Computed values

The etch step (*Ge)3Ge(OH) + HF(g) → (*Ge)2GeF(OH) + *GeH (HF breaking the Ge-Ge back bond) on Ge(111), with one H on each top Ge atom (1.25 nm² cell) was studied in rev-vdW-DF2//r2SCAN+rVV10 (remark: not checked against measurements; a structure isn't fully relaxed), where its adsorption energy before reaction (negative if bound) equals -0.54 eV and its reaction energy (from the separated reactants to the product) equals 0.35 eV.
The etch step (*O)2SiF2 + FNO(g) → (*O)SiF3 + *ONO (FNO breaking the Si-O back bond; once the site has reacted with 1 HF) on (101) surface of α-cristobalite SiO2 with a single-silanol density of 4.9 nm⁻² (supercell cross-section 1.63 nm²) was studied in rev-vdW-DF2//r2SCAN+rVV10 (remark: not checked against measurements), where its adsorption energy before reaction (negative if bound) equals -0.48 eV, its reaction energy (from the separated reactants to the product) equals -0.15 eV and its reaction energy (from the separated reactants to the product, at the best site found) equals -0.20 eV.
Within HSE06-D3(BJ)//r2SCAN+rVV10, the reaction SnH4(g) → SnH3* + H* (dissociative adsorption) at neighbouring atoms of two dimers in one row (bare Ge and bare Ge) on clean Si(001)-2×1 (2.36 nm² cell) (remark: not checked against measurements) is found to have an adsorption energy before reaction (negative if bound) of -0.70 eV.
Within rev-vdW-DF2//r2SCAN+rVV10, the etch step (*Si)2(*SiF)Si• + COF2(g) → (*Si)2(*SiF)SiF + COF(g) (the dangling bond taking F from COF2) on Si(100)-(2×1), with one F on each dimer atom (1.18 nm² cell) (remark: not checked against measurements) is found to have an adsorption energy before reaction (negative if bound) of -0.34 eV, a reaction energy (from the separated reactants to the separated products) of -0.38 eV, a reaction energy (from the separated reactants to the adsorbed products, before desorption) of -0.65 eV and a desorption energy of the gaseous product of 0.28 eV.
The reaction O-W(NtBu)2(NMe2)* + H2O → O-W(NtBu)2(OH)* + HNMe2 (co-reactant's ligand exchange; following O-H* + W(NtBu)2(NMe2)2 → O-W(NtBu)2(NMe2)* + HNMe2; the grafted W is bonded to one O and one OH of the surface) on amorphous InGaZnO4 with 6.9 OH per nm² (1.16 nm² cell) was studied in r2SCAN+rVV10 (remark: not checked against measurements; one patch of a glass that a learned potential made), where its adsorption energy before reaction (negative if bound) equals -0.99 eV, its reaction energy (from the separated reactants to the separated products) equals -0.49 eV, its reaction energy (from the separated reactants to the separated products, at the best site found) equals -0.58 eV, its reaction energy (from the separated reactants to the adsorbed products, before desorption) equals -0.54 eV and its desorption energy of the gaseous product equals 0.05 eV.
Within HSE06-D3(BJ)//r2SCAN+rVV10, the etch step *Zr + *OH + HF(g) → *Zr-F + H2O(g) (HF turning OH into H2O) on hydroxylated monoclinic ZrO2(-111), with 2.3 terminal OH, 2.3 bridging OH and 2.3 H2O per nm² (supercell cross-section 1.33 nm²) (remark: not checked against measurements) is found to have an adsorption energy before reaction (negative if bound) of -0.81 eV, a reaction energy (from the separated reactants to the separated products) of -0.32 eV, a reaction energy (from the separated reactants to the separated products, at the best site found) of -0.47 eV and a reaction energy (from the separated reactants to the adsorbed products, before desorption) of -1.42 eV.
Within r2SCAN+rVV10, the reaction AsH3(g) → AsH2* + H* (dissociative adsorption) at the two atoms of one dimer (bare Si and bare Si) on clean silicon (001) 2×1 surface with one arsenic atom just beneath the site (periodic surface cell, 2.36 nm²) (remark: not checked against measurements) is found to have an adsorption energy before reaction (negative if bound) of -0.97 eV and a reaction energy (from the separated reactants to the product) of -2.34 eV.
Within r2SCAN+rVV10, the reaction BH3(g) → BH2* + H* (dissociative adsorption) at the two atoms of one dimer (bare Si and bare Si) on clean 2×1-reconstructed Si(001) surface with one Sn atom at the nearest like surface site to which the reaction site is not bonded (periodic surface cell, 2.36 nm²) (remark: not checked against measurements) is found to have an adsorption energy before reaction (negative if bound) of -2.16 eV and a reaction energy (from the separated reactants to the product) of -2.09 eV.
Within HSE06-D3(BJ)//r2SCAN+rVV10, the reaction N-SiH3* + NH2 → N-SiH2* + NH3 (hydrogen abstraction by a radical; following N-H* + SiH3(NiPr2) → N-SiH3* + HNiPr2; the grafted Si is bonded to one NH of the surface) on β-Si3N4(0001) with respective NH2 and NH surface densities of 6.0 and 6.0 nm⁻² (slab area 1.50 nm² per cell) (remark: not checked against measurements; no other adsorption site was searched) is found to have an adsorption energy before reaction (negative if bound) of -0.13 eV.
The reaction SiH4(g) + H* → SiH3* + H2(g) (exchange with a surface group; the molecule's H atom bonds to the surface group's H atom, and the rest of the molecule stays on the surface) at a surface P atom on H-terminated In0.5Ga0.5P(001)-(2×2) (one H per dimer, 1.28 nm² cell) was studied in HSE06-D3(BJ)//r2SCAN+rVV10 (remark: not checked against measurements; one random arrangement of the alloy), where its adsorption energy before reaction (negative if bound) equals -0.39 eV, its reaction energy (from the separated reactants to the separated products) equals 0.10 eV, its reaction energy (from the separated reactants to the adsorbed products, before desorption) equals -0.01 eV and its desorption energy of the gaseous product equals 0.11 eV.
The reaction CH3(g) + H* → CH4(g) (abstraction by a radical) at a surface P atom on H-terminated InP(001)-(2×2) (one H per dimer, 1.39 nm² cell) was studied in HSE06-D3(BJ)//r2SCAN+rVV10 (remark: not checked against measurements), where its adsorption energy before reaction (negative if bound) equals -0.17 eV, its reaction energy (from the separated reactants to the separated products) equals -1.38 eV, its reaction energy (from the separated reactants to the adsorbed products, before desorption) equals -1.61 eV and its desorption energy of the gaseous product equals 0.23 eV.
Within RPBE//r2SCAN+rVV10, the reaction SiH2(g) + H* → SiH3* (insertion in a surface bond) at a surface C atom on hydrogen-covered 4H-SiC(000-1) (periodic surface cell, 0.98 nm²) (remark: not checked against measurements; a structure isn't fully relaxed) is found to have an adsorption energy before reaction (negative if bound) of -0.04 eV and a reaction energy (from the separated reactants to the product) of -2.21 eV.
The reaction SiH4(g) → SiH3* + H* (dissociative adsorption; SiH3 goes to the Sn atom and H to the Ge atom) at the two atoms of one dimer (bare Ge and bare Sn) on clean Ge(001) 2×1 (periodic surface cell, 2.56 nm²) was studied in RPBE//r2SCAN+rVV10 (remark: not checked against measurements), where its adsorption energy before reaction (negative if bound) equals 0.09 eV and its reaction energy (from the separated reactants to the product, at the best site found) equals -0.56 eV.
The reaction SiH4(g) → SiH3* + H* (dissociative adsorption) at the two atoms of one dimer (bare Si and bare Si) on clean silicon (001) 2×1 surface with one gallium atom just beneath the site (periodic surface cell, 2.36 nm²) was studied in RPBE//r2SCAN+rVV10 (remark: not checked against measurements), where its adsorption energy before reaction (negative if bound) equals 0.02 eV and its reaction energy (from the separated reactants to the product) equals -1.65 eV.
Within RPBE//r2SCAN+rVV10, the ligand transfer O* + MoF6 → O-MoF5* + F*, which hands F to a top Al atom (originally bonded to 3 O) on clean α-Al2O3(0001) surface (1.37 nm^2 surface supercell) (remark: not checked against measurements) is found to have an adsorption energy before reaction (negative if bound) of -1.14 eV.
Within HSE06-D3(BJ)//r2SCAN+rVV10, the reaction O-H* + AlMe2(OiPr) → O-AlMe(OiPr)* + CH4 (first ligand exchange) on hydroxylated monoclinic HfO2(001), with 7.6 bridging OH per nm² (1.06 nm² cell) (remark: not checked against measurements) is found to have an adsorption energy before reaction (negative if bound) of -2.94 eV, a reaction energy (from the separated reactants to the separated products) of -2.75 eV, a reaction energy (from the separated reactants to the separated products, at the best site found) of -4.36 eV, a reaction energy (from the separated reactants to the adsorbed products, before desorption) of -2.98 eV and a desorption energy of the gaseous product of 0.23 eV.
The ligand transfer F* + SiCl4 → Cl* + SiFCl3, which hands Cl to a top Ga atom (originally bonded to 3 F and 2 O; already with 2 Cl in place of as many F) on surface-fluorinated β-Ga2O3(010), 11.6 F nm⁻² (1.37 nm^2 surface supercell) was studied in r2SCAN+rVV10 (remark: not checked against measurements; the surface is metastable, as it has a lower form), where its adsorption energy before reaction (negative if bound) equals -0.69 eV.
Within HSE06-D3(BJ)//r2SCAN+rVV10, the reaction AlCl3(g) → AlCl2* + Cl* (dissociative adsorption; AlCl2 goes to the N rest atom and Cl to the Ga adatom) at an adatom and the nearest rest atom (bare Ga and bare N) on Ga-adatom-stabilized clean GaN(000-1)-(2×2) surface (periodic surface cell, 1.05 nm²) (remark: not checked against measurements) is found to have an adsorption energy before reaction (negative if bound) of -4.94 eV and a reaction energy (from the separated reactants to the product) of -5.54 eV.
The ligand transfer F* + AlCl(CH3)2 → Cl* + AlF(CH3)2, which hands Cl to a top Zr atom (originally bonded to 6 F) on (100) crystal plane of beta-phase ZrF4, as a surface (1.54 nm^2 surface supercell) was studied in r2SCAN+rVV10 (remark: not checked against measurements), where its adsorption energy before reaction (negative if bound) equals -1.79 eV, its reaction energy (from the separated reactants to the separated products) equals 0.04 eV, its reaction energy (from the separated reactants to the adsorbed products, before desorption) equals -1.73 eV and its desorption energy of the gaseous product equals 1.77 eV.